ordered Sn0.75Ge0.25O2 (Immm), +1.5% biaxial strain in (100), no Poisson relaxation by GGA-PBEsol => directionally averaged hole effective mass (harmonic mean) 1.418 m0, strain-induced change in total energy 5.523 meV/atom, mean in-plane stress σ∥ (positive = tensile) 5.389 GPa
Mg6SnO7 (R-3m) by r²SCAN+rVV10 => directionally averaged hole effective mass (harmonic mean) 1.114 m0
rocksalt sodium bromide (Fm-3m), -3.6% biaxial strain in (001), no Poisson relaxation by AM05 => directionally averaged hole effective mass (harmonic mean) 0.951 m0, strain-induced change in total energy 14.25 meV/atom, mean in-plane stress σ∥ (positive = tensile) -2.233 GPa
SiO2 (C2) by optB88-vdW (remark: doubtful) => directionally averaged hole effective mass (harmonic mean) 4.859 m0
ScAlP2 (P3m1) by GGA-PBEsol => directionally averaged hole effective mass (harmonic mean) 2.279 m0, VRH shear modulus G 14.82 GPa, polycrystalline Young's modulus (Hill) 41.66 GPa, single-crystal elastic constant C11 101.6 GPa, single-crystal elastic constant C12 55.41 GPa
HgSO4 (mercuric sulfate) (Pmn21) by GGA-PBE (remark: doubtful) => directionally averaged hole effective mass (harmonic mean) 1.500 m0
RbMgF3 (rubidium magnesium fluoride) (Pm-3m) by LDA (remark: doubtful) => directionally averaged hole effective mass (harmonic mean) 2.288 m0
rutile TiO2 (P42/mnm) by GFN1-xTB (tight binding) => directionally averaged hole effective mass (harmonic mean) 0.853 m0 [observed: TiO2 (anatase, I41/amd): hole mass = 0.8 m_e (298 K)]